crystal, space group, case, functional, remark, result
Ca3TlN, Pm-3m, -, DFT (LDA), -, electronic DOS in a window of about ±0.4 eV centered on the Fermi energy 0.703 states/eV per atom
Pt4Ni3Sn(100) surface, I4/mmm, 5.8 Å film, AM05, doubtful, net magnetic moment μ 0.3 μ_B/atom
Ta3MoVSe10, R3m, "neutral Mo-on-Se antisite (site 9 of 10), 45-atom cell", r2SCAN+rVV10, doubtful, spin polarization around the Fermi energy -3.72 %; total spin magnetic moment of the cell 7.772 μ_B
Hf2Ti3Ge4(010) surface, P21/c, 10.3 Å film, HISS, -, calculated electronic band gap 0.0 eV
HgSnBi2(11-20) surface, R-3m, 8.8 Å film, DFT-r2SCAN, -, WF 4.3 eV
WMn4Al, F-43m, "Fe replacing Mn, 1 in 16", DFT-r2SCAN, doubtful, total spin magnetic moment of the cell 19.92 μ_B
AlNbO4(010) surface, P21212, 7.4 Å film, DFT-HSE06, -, E_vac − E_VBM 7.5 eV
fcc Al(001) surface, -, 10.0 Å film, rSCAN, -, electronic DOS in a window of about ±0.2 eV centered on the Fermi energy 0.404 states/eV per atom